We ran r2SCAN meta-GGA on Br18Cs6Pb5Tl in P-1 and found that its electronic permittivity by r2SCAN is 4.87.
We ran r2SCAN meta-GGA on Se4SnTe8Zn11 in P1 and found that its electronic permittivity by r2SCAN is 8.03.
When BeTe2Zn in Cmmm is calculated with r2SCAN meta-GGA, the electronic permittivity by r2SCAN is 6.95.
We ran r2SCAN meta-GGA on GaSbTeZn in Pmn21 and found that its electronic permittivity by r2SCAN is 10.84.
We ran r2SCAN meta-GGA on Al4B2O9 in Cmc21 and found that its electronic permittivity by r2SCAN is 2.68.
When Ag2RaS4Sn in I222 is calculated with r2SCAN meta-GGA, the electronic permittivity by r2SCAN is 5.69.
We ran r2SCAN meta-GGA on AgLiTe4Y2 in P-4 and found that its electronic permittivity by r2SCAN is 8.56.
When Bi7Cs3O9Te3 in P-3 is calculated with r2SCAN meta-GGA, the electronic permittivity by r2SCAN is 5.26.
We ran r2SCAN meta-GGA on PbHg5Cd12Se6S12 in Cm and found that its electronic permittivity by r2SCAN is 6.63.
When AsCu2Li4P in Pmn21 is calculated with r2SCAN meta-GGA, the electronic permittivity by r2SCAN is 8.45.
When BeSe4Zn3 in P-43m is calculated with r2SCAN meta-GGA, the electronic permittivity by r2SCAN is 6.16.
We ran r2SCAN meta-GGA on CuS8Sc5 in F-43m and found that its electronic permittivity by r2SCAN is 7.31.
We ran r2SCAN meta-GGA on AlInSe2 in C2/c and found that its electronic permittivity by r2SCAN is 9.19.
We ran r2SCAN meta-GGA on wurtzite-derived zinc antimony nitride and found that its electronic permittivity by r2SCAN is 7.36.
We ran r2SCAN meta-GGA on CsH4In in Pnma and found that its electronic permittivity by r2SCAN is 2.71.
We ran r2SCAN meta-GGA on La3BiO4Se3 in Amm2 and found that its electronic permittivity by r2SCAN is 7.77.